DFT results

Compound & Case & Method & Remark & Minimum bond length from adsorbed-species oxygen to surface ruthenium [angstrom] & Adsorbate O–O bond length [angstrom] \\
\hline
O2 adsorbed on Ru(0001) precovered with 1.9 (Cp) per nm² & 1.59 nm² cell & rev-vdW-DF2 & an adsorbed state may be short-lived & 1.97 & 1.45 \\